Simulation summary

| Formula | System | Theory | Remark | Stable charge state at the CBM of amorphous Si3N4 [e] |
|---|---|---|---|---|
| a Si dangling bond (backed by two N and one O) with added O near the interface of SiO2 on Si3N4 | 0.7 Å into the amorphous Si3N4 from interface 2 | HSE06 | one site in one model; shallow levels aren't counted; a lower structure may be missing; the passivant also bonds to other atoms; probably a metastable form | -1 |